DFT results

HISS predicts that H_i in the interfacial region of GeO2 on Ge(111) (site in a-GeO2 at 2.2 Å from interface no. 1, coordinated by 1 O in the +1 state and by 1 O in the -1 state) (remark: one site in one model; a metastable level in HSE06; the H stays a proton, with its electrons on the stack's own atoms; the same calculation in HSE06 missed its lab check) has a 0/-1 trap level above the germanium valence band edge of 0.81 eV.